DFT results

r2SCAN predicts that an O atom (neighbours Ga at 1.84 Å (which has 4 O), Zn at 1.89 Å (4 O), Zn at 1.92 Å (4 O); H at 2.26 Å; 2.26 Å from the defect) at interstitial H (charge -1; as H on metal; nearest metals Ga at 1.5 Å, Ga at 2.6 Å, Zn at 2.9 Å, Zn at 3.0 Å and Ga at 3.1 Å) in amorphous Ga-Zn mixed oxide with a molar Ga-to-Zn ratio of 1:2 (remark: not checked against measurements; a learned potential made the glass; usually not the lowest form at this charge; includes a lasting rearrangement of the glass; without the cell's charged background, about 0.2 eV higher per unit of positive charge; with the core hole its sign may differ) has an initial-state O 1s core-level binding energy shift relative to the O average in the defect-free film of -0.55 eV and an initial-state contribution to the O 1s binding energy shift, referenced to the same atom with no defect present of -1.78 eV.

r2SCAN predicts that an O atom (bonded to 3 Ga; 2.98 Å from the defect) at an O vacancy holding one H (charge +1; as H on metal; the missing O was bonded to 3 Ga; nearest metals Ga at 1.8 Å, Ga at 2.0 Å, Ga at 2.1 Å, Ga at 3.1 Å and Ga at 3.6 Å) in amorphous In-Ga oxide (In:Ga = 1:5) (remark: not checked against measurements; a learned potential made the glass; without the cell's charged background, about 0.2 eV higher per unit of positive charge; with the core hole its sign may differ) has an initial-state O 1s core-level binding energy shift relative to the O average in the defect-free film of -0.08 eV and an initial-state contribution to the O 1s binding energy shift, referenced to the same atom with no defect present of -0.22 eV.

HISS gives a vacant O site adjacent to a C-for-Al substitution in alpha-Al2O3 (net spin 0 μB at charge +1 and 1 μB at charge 0, in a metastable form at charge +1) (remark: it has rearranged away from the named sites; one charge is never the lowest (negative U); such values missed their lab check) a FWHM at 0 K of the luminescence from electron capture by a centre of charge +1 of 0.89 eV and an emission linewidth at 0 K for hole capture by the 0 charge state of 0.88 eV.

PBEsol gives randomly distributed F interstitials in Al2Cu (space group I4/mcm, no. 140) (11.9 per 100 lattice sites) (remark: a cell changed shape, which a film might not allow) a typical spacing from one fluorine atom to the closest other fluorine atom of 4.34 angstrom, a typical interatomic distance from fluorine to the closest copper atom of 3.24 angstrom, a typical interatomic distance from fluorine to the closest aluminum atom of 1.81 angstrom, a typical spacing from one copper atom to the closest other copper atom of 2.55 angstrom, a typical interatomic distance from copper to the closest aluminum atom of 2.51 angstrom and a typical spacing from one aluminum atom to the closest other aluminum atom of 2.73 angstrom.

RPBE on r2SCAN geometries gives dissolved Re in Al3Sc (space group Pm-3m) (rich limits set by the pure elements or spontaneous vacancies, ignoring other compounds) (remark: the same calculation in r2SCAN missed its lab check) an equilibrium Ea for Al-vacancy-assisted diffusion from the ground-state site, Al-rich of 3.54 eV and an activation energy for Al-vacancy-mediated diffusion at equilibrium under Sc-rich conditions, referenced to the most stable site of 2.96 eV.

PBEsol gives interstitial N in a stack of amorphous HfO2 and amorphous SiO2 between TiN(001) electrodes with 1.7 more O per nm² (in the electrode's outer plane at interface 2 (with the amorphous SiO2), 8.6×10¹³ per cm²) (remark: one site in one model; not checked against measurements) an E_form (EF = electrode Fermi level, μ referenced to molecular N2) of 1.20 eV.

r2SCAN on r2SCAN+rVV10 geometries gives Br-doped HfS2 (P3̅m1), 5.56% Br_S, 1.7×10²¹ cm⁻³ (bulk layered crystal, periodic array of neutral dopants, at the undoped r2SCAN+rVV10 lattice, no spin-orbit coupling) (remark: not checked against measurements) a VBM shift upon doping, with host-core alignment of -0.130 eV, a band-unfolding weight of the VBM state of 92 %, a Br contribution to the valence band maximum of 2.3 %, an energy shift of the bottom of the conduction band on doping, with the cores of the host atoms lined up of -0.027 eV, a spectral weight retained by the conduction band edge of 96 % and a bromine character of the conduction band edge of 0.3 %.

r2SCAN predicts that an In atom (bonded to 6 O at 2.11 to 2.33 Å) in a-In–Ga–Zn–O with cation ratio In:Ga:Zn = 10:1:1 (defect-free, quenched sample 7) (remark: such values missed their lab check, which had only other elements; a learned potential made the glass) has a ¹¹⁵In quadrupolar coupling constant C_Q of 59 MHz and a quadrupole asymmetry parameter η of 0.42.

HSE06 gives a Zr-for-Ga substitution adjacent to a Fe-for-Ga substitution in β-Ga2O3 (space group C2/m, no. 12) (charge +1, spin 5/2, on the Ga site with 6 O at a mean 2.00 Å and the Ga site with 6 O at a mean 2.00 Å, about C1 symmetry, nucleus: Zr with 6 O at 2.01 to 2.17 Å, part of the defect, 3.13 Å from the atom with the most spin) (remark: hardly checked against measurements for such a metal; the isotropic part is numerically unsure by about 3 MHz; the isotropic part lacks core polarization) an isotropic hyperfine parameter a for zirconium-91 of -1.23 MHz.

rev-vdW-DF2//r2SCAN+rVV10 gives the ligand transfer F* + Sn(acac)2 → acac* + SnF(acac), which hands acac to a top Ga atom (originally bonded to 5 F) on amorphous GaF3 (a-GaF3) (1.39 nm² cell) (remark: r2SCAN+rVV10 missed its lab check on barriers; a lower path may exist; a more strongly bound state lies off this path; one site of one small amorphous model) a maximum energy climb along the path through desorption, from any state to a later one of 0.84 eV.

DD-r2SCAN gives an As-for-O substitution in bixbyite In2O3 (net spin 0 μB at charge +5 and 1 μB at charge +4, in a metastable form at charge +5) (remark: it has rearranged away from the named sites; one charge is never the lowest (negative U); an unsure charge correction; from an extrapolated curve; such values missed their lab check) a Franck–Condon energy EFC in final charge state +4, from the ground-state geometry of initial charge state +5 of 2.53 eV.

r2SCAN+rVV10//rev-vdW-DF2 predicts that Al–N(CH₃)₂ bond scission in adsorbed Al(N(CH₃)₂)2(EtCp) giving Al(N(CH₃)₂)(EtCp)* + N(CH₃)₂* on CoAl(110) with mixed Al/Co termination (remark: the same calculation in rev-vdW-DF2 missed its lab check; an adsorbate's ring lies on the surface, and has nearly left its metal; the slab's lower magnetic state isn't used) has a forward activation barrier from the adsorbed reactant of 0.97 eV.

DD-r2SCAN predicts that Al on Si's site next to Si on N's site in beta-Si3N4 (space group P63/m) (on the N site with 3 Si neighbours at a mean 1.73 Å, net spin 1 μB at charge +3 and 0 μB at charge +2, in a metastable form at charge +3) (remark: it has rearranged away from the named sites; one charge is never the lowest (negative U)) has a triple donor level (+2/+3) above Ev of 0.55 eV and a triple donor level (+2/+3) below Ec of 6.40 eV.

r2SCAN gives InAs (F-43m) at a substitutional Hg doping level of 2.8×10²⁰ cm⁻³ (In-site dopant fraction x = 1.56%) (periodic array of neutral dopants, at the undoped r2SCAN+rVV10 lattice, no spin-orbit coupling) (remark: the same calculation in HSE06 missed its lab check) a calculated carrier-induced bandgap shift at matched hole density (undoped host, uniform neutralising background) of 0.005 eV, an optical bandgap increase of the undoped host with as many holes in a homogeneous neutralizing background of 0.252 eV, an optical mass m_opt with the acceptors replaced by host atoms and jellium at the same hole count of 0.470 m_0 and an unscreened Drude plasma frequency of the pure host with equivalent jellium-compensated hole doping of 0.903 eV.

HISS predicts that a C dangling bond back-bonded to three Si atoms near the interface of SiO2 on the polar faces of 4H-SiC (model 3) (0.7 Å into the 4H-SiC from interface 2, the C face, (000-1), of 4H-SiC against SiO2, total charge +1, reaction: C-H → bare C + H in a nearby bond) (remark: one path at one site in one model; the bonds that change differ from those named; the products have a lower arrangement; the same calculation in HSE06 missed its lab check) has an energy of the final state relative to the neutral passivated site alone and a hole at the valence edge of 4H-SiC of 2.24 eV.

r2SCAN+rVV10 gives a freestanding (101)-oriented tetragonal HfO2 (P42/nmc) thin film with a thickness of 5 cation layers (indexed on a 3.6 × 3.6 × 5.2 Å cell, with 4 × (O added as a peroxide) on each face per 45 Å² cell) (remark: not checked against measurements; it may have no barrier to the lower form; only metastable) a mean bond length of μ_3 peroxide O at the surface of 2.27 angstrom and a mean Bader charge per O of surface O₂²⁻ species with 3 cation neighbours of -0.71 e.

rev-vdW-DF2 predicts that the sublimation Ti2(C7H12N3)4(NtBu)2(s) → Ti2(C7H12N3)4(NtBu)2(g) (C7H12N3 has SMILES C1CN=C2[N-]CCCN2C1) (molecular crystal, space group Pbca, 4 formula units per primitive cell) (remark: this method missed its lab check on differences between like compounds; this functional's sublimation energies depend on the pseudopotentials) has a ΔE_sub (static, no vibrations) of 224.4 kJ mol⁻¹, a latent heat of sublimation at 298 K, estimated by subtracting 2RT from the static energy of 219.5 kJ mol⁻¹, a negative of the intermolecular contribution to the lattice energy (−U_inter) of 232.3 kJ mol⁻¹ and a molecular relaxation energy (gas-phase minimum minus isolated molecule at its crystal geometry) of -7.8 kJ mol⁻¹.

HSE06 gives Pt on Zn's site in zinc-blende ZnS (space group F-43m) (remark: spin-orbit coupling matters here, and is left out; less sure for a partly filled d or f shell; the host's gap may be too narrow) a donor level (0/+1) above Ev of 0.78 eV, a donor level (0/+1) below Ec of 2.60 eV, an acceptor level (−1/0) above Ev of 1.95 eV, an acceptor level (−1/0) below Ec of 1.43 eV, a double acceptor level (−2/−1) above Ev of 2.92 eV and a double acceptor level (−2/−1) below Ec of 0.45 eV.

r2SCAN on HSE06 geometries gives a Ti-for-Hf substitution adjacent to a La-for-Hf substitution in ordered Hf0.5Zr0.5O2 (space group Pc, no. 7) (polar orthorhombic phase, Hf and Zr in alternate (001) planes, charge 0, spin 1/2, about C1 symmetry, nucleus: O with 1 Ti at 1.86 Å, 1 Zr at 2.24 Å and 1 La at 2.60 Å, 2.23 Å from the atom with the most spin) (remark: a lower, rearranged state exists) an eQV_zz/h at the ¹⁷O nucleus of -4.96 MHz and a site spin magnetisation (Voronoi-cell integration) of 0.352 electrons.

r2SCAN gives a Mg-for-Si substitution adjacent to a Ga-for-Si substitution in quartz (SiO2) (space group P3221, no. 154) (charge -1) (remark: such values missed their lab check) an initial-state ΔBE(O 1s) vs. defect-free crystal (single atom at r = 1.2 Å from defect center) of 0.97 eV, an initial-state ΔBE(O 1s) vs. defect-free crystal (single atom at r = 2.1 Å from defect center) of 1.29 eV, an initial-state O 1s core-level binding-energy shift relative to the perfect crystal (single atom 2.3 Å from the defect center, lower value of the 2 inequivalent sites at that distance) of -2.76 eV, an initial-state O 1s core-level binding energy shift relative to the pristine crystal for an atom 2.3 Å from the defect center (higher value of 2 inequivalent site types at that distance) of -1.25 eV, an initial-state ΔBE(O 1s) vs. defect-free crystal (single atom at r = 2.4 Å from defect center) of -1.45 eV and an initial-state O 1s core-level binding-energy shift relative to the perfect crystal (single atom 3.1 Å from the defect center, lower value of the 2 inequivalent sites at that distance) of -2.72 eV.

HSE06 gives a substitutional Tc impurity in diamond cubic Si (net spin 1 μB at charge 0 and 0 μB at charge -1) (remark: such values missed their lab check) a Franck–Condon energy EFC in final charge state 0, from the ground-state geometry of initial charge state -1 of 0.07 eV, a Huang–Rhys factor on the q = 0 potential energy surface, starting from the q = -1 structure of 1.8, an effective vibrational energy ħΩ of the charge 0 state along the 0/-1 configuration coordinate of 36 meV, a Franck–Condon energy EFC in final charge state -1, from the ground-state geometry of initial charge state 0 of 0.07 eV, a Huang–Rhys factor on the q = -1 potential energy surface, starting from the q = 0 structure of 1.8 and an effective vibrational energy ħΩ of the charge -1 state along the 0/-1 configuration coordinate of 38 meV.

ωB97M-V/SMD//B3LYP-D4 with no outer waters and a literature proton hydration energy predicts that the ionization of [Ru(C10H13N2O8)(H2O)] in water to its conjugate base [Ru(C10H12N2O8)(H2O)]⁻ and H⁺ (ligand, in any protonation state: ethylenediaminetetraacetate) (remark: this method missed its lab check; the method's mean absolute error on like measurements is 4.1 log units) has an acid dissociation exponent at 25 °C of 0.7 and a standard reaction free energy ΔG° at 25 °C of 4.3 kJ mol⁻¹.

rev-vdW-DF2 gives the reaction AlBrI3* → AlBrI2* + I* on Al-terminated D023-ZrAl3(110) (remark: this method missed its lab check; no saddle, as the path falls straight to the products) a top of the proposed energy profile, referenced to the adsorbed reactant of 0.03 eV.

r2SCAN+rVV10 predicts that BCl3 on (2×2)-reconstructed InP(100) with one H per surface P dimer (coverage 0.72 per nm², intact) (remark: not checked against measurements) has an electronic adsorption energy ΔE_ads, exothermic negative of -1.12 eV.

RPBE//r2SCAN+rVV10 gives the removal of one surface atom as AgO(g) on initially bare Ag(111), after adsorbing 20.8 O per nm² (0.86 nm² cell) (remark: not checked against measurements; a rebuilt layer, which a real surface needn't reach; an upper bound; the slab may be too thin) a removal energy at the easiest site found, with any ligands taken from the surface of 2.51 eV.

HSE06 on r2SCAN geometries gives an O atom (bonded to 1 In and 2 Ga; to 1 In, 2 Ga and 1 Zn without the defect; 3.91 Å from the defect) at an O vacancy (charge 0; the missing O was bonded to 2 Ga and 1 Zn; nearest metals Ga at 1.6 Å, Zn at 1.7 Å, Ga at 2.2 Å, Ga at 2.6 Å and In at 3.3 Å) in a-In–Ga–Zn–O with cation ratio In:Ga:Zn = 1:4:1 (remark: such values missed their lab check; a learned potential made the glass) a ¹⁷O quadrupole coupling C_Q (eQV_zz/h) of 5.06 MHz.

harmonic transition-state theory on RPBE//rev-vdW-DF2 predicts that CH2CC(a) → CHCC(a) + H(a) on HfN(100)-Hf/N has a base-10 logarithm of the forward reaction rate constant in s⁻¹ at 200 °C of -0.7, a base-10 logarithm of the forward reaction rate constant in s⁻¹ at 300 °C of 1.7, a base-10 logarithm of the forward reaction rate constant in s⁻¹ at 400 °C of 3.5 and a log10 of the reverse reaction rate per site in s⁻¹ at unit coverages and 300 °C of 4.5.

PBEsol on rescaled r2SCAN geometries predicts that cleavage through a sheet of Cu on Ru sites in the (0001) plane of Ru (space group P63/mmc) (7.9 Cu per nm² or 1 per 2 primitive cells of the plane, neutral cell, cut between atomic planes 2.13 Å apart) (remark: not checked against measurements; may be of another magnetic state) has a rigid ΔW_sep per Cu atom (doped minus pure crystal) of -0.87 eV, an ideal cleavage strength (rigid separation, estimated at the opening where the r2SCAN stress peaks) of 35.2 GPa and a relative change in maximum cleavage stress with respect to the pristine crystal, estimated at the separation where the r²SCAN traction peaks of -16.4 %.

HSE06 gives a Co-for-Ti substitution in rutile TiO2 (space group P42/mnm, no. 136) (charge +1, spin 1, about C1 symmetry, nucleus: Ti with 6 O at 1.82 to 2.17 Å, 2.17 Å from the atom with the most spin) (remark: this charge is never the stable one) a site spin magnetisation (Voronoi-cell integration) of -0.014 electrons, a s-projected spin magnetization within the atom's PAW sphere of -0.001 electrons, a l = 1 component of the spin population in the atom's PAW sphere of -0.002 electrons and a d contribution to the site's PAW-sphere spin magnetisation of -0.012 electrons.

r2SCAN+rVV10 predicts that t-Hf0.25Zr0.75O2:Al (P42/nmc) with 12.5% Al on the cation sublattice and 3.12% charge-compensating V_O on the O sublattice (stress-free, one quasi-random Zr21Hf7Al4O62 cell) (remark: not checked against measurements; the tetragonal cell is distorted, and is tetragonal only on average) has a bulk modulus (Voigt–Reuss–Hill average) of 207 GPa and a shear modulus G (VRH) of 87 GPa.

transition-state theory on r2SCAN+rVV10 with PBEsol's prefactor gives a single P atom adsorbed on Mo(100) (remark: this method missed its lab check on barriers; the slab's magnetism may be an artefact) a single-path hopping rate in the most favorable direction at 25 °C of 2.3e-18 s⁻¹, a single-path hopping rate in the most favorable direction at 100 °C of 3.1e-12 s⁻¹, a single-path hopping rate in the most favorable direction at 250 °C of 3e-05 s⁻¹ and a single-path hopping rate in the most favorable direction at 400 °C of 0.23 s⁻¹.

r2SCAN with a full core hole gives an O atom (neighbours Ga at 1.83 Å (which has 4 O), Zn at 1.93 Å (4 O), Zn at 1.94 Å (4 O)) in amorphous Ga-Zn mixed oxide with a molar Ga-to-Zn ratio of 1:5 (defect-free, quenched sample 2, 1 eV broadening, energy scale calibrated to ZnO's measured peak) (remark: not checked against measurements; a learned potential made the glass) an absolute height of the 1st of 3 peaks in the oxygen K-edge absorption spectrum of 1.05 Mb, an O K-edge XAS intensity at the top of peak 2 of 3 (as a cross section) of 0.52 Mb and an absolute height of the 3rd of 3 oxygen K-edge absorption peaks of 0.55 Mb.